crystal, symmetry, case, experiment, method, calculated bandgap [eV]
NiSiAs, P21/c, -, -, HSE06 hybrid DFT, 0.0
β-K2SO4-type Ba₂SiO₄, -, -, -, r2SCAN meta-GGA, 5.4
Li2ZnGeSe4, Pc, -, band gap = 1.86 eV (monoclinic), HSE06 hybrid DFT, 2.9
SnH₄, I4₁/a, -, -, HSE06 hybrid DFT, 6.3
TlWF₇, R3, -, -, HSE06 hybrid DFT, 4.6
MnNbO₄, I4₁md, -, -, r2SCAN+rVV10, 1.1
ThHf₂O₆, P4₂/mnm, -, -, DFT (PBE), 4.2
CeMg₂Hg, P4/nmm, -, -, r2SCAN meta-GGA, 0.0
BeScAlS₄, Pnma, -, -, r2SCANh, 2.4
Ca₁₁N₈, P-1, -, -, r2SCAN meta-GGA, 0.2
V₄HO₅, C2, -, -, HSE06 hybrid DFT, 1.3
ReGaGe, I4mm, nonmagnetic calculation, -, r2SCAN meta-GGA, 0.0
Ca₄N₃, I-43d, -, -, r2SCAN meta-GGA, 0.0
UTi₂Ta₂N₅, R-3m, -, -, r2SCAN meta-GGA, 0.0
LiAsF6, Fm-3m, -, -, DFT (PBE), 5.0
Gd₂Cr₂C₃, C2/m, -, -, r2SCAN meta-GGA, 0.0